Calculated properties

Q: What does r2SCAN+rVV10 give for a single Ni adatom on Mo(110) under 3% of biaxial compression?
A: The nearest-neighbor Mo distance at the lowest-energy site is 2.38 Å, the adatom height at the lowest-energy site, relative to the outermost atom of the clean surface is 1.80 Å, the Bader charge q in the most favorable site is -0.37 e and the absolute Hirshfeld spin moment of the adatom at its most stable site is 0.00 μB.